formula, space group, system, theory, result, observed
double perovskite Ba2CaWO6, Fm-3m, -, "r2SCAN+U, scaled to measurement", Eem(Mn²⁺) from r²SCAN+U 1.85 eV, -
WMoB, Fmmm, (100) slab, "BEEF-vdW, on RPBE's structures", adsorption energy ΔE_H calculated with the BEEF-vdW functional -0.74 eV; adsorption energy ΔE_ads of CO calculated with the BEEF-vdW functional -2.38 eV; ΔE_H* − ΔE_CO* (BEEF-vdW) 1.65 eV, -
Sc5TiN6, C2/m, -, DFT (r2SCAN), volumetric mass density 4.50 g/cm3; decomposition energy (negative if stable) -3 meV/atom; E_coh 6.60 eV per atom; electronic DOS g(EF) 0.14 per eV per atom, -
rhombohedral Bi2Se3, R-3m, -, r2SCAN+rVV10, ΔEf -0.44 eV per atom, formation enthalpy -140.2 kJ/mol